Task: estimate the ωB97X-D3(BJ) result for the product-side complex on the gas-phase ligand-exchange pathway from MoCl5 + In(CH3)3 to Mo(CH3)Cl4 + In(CH3)2Cl (doublet).
Answer: In-Cl distance (bond that the reaction forms) 2.53 Å and In-Cl Mayer bond order (bond that the reaction forms) 0.46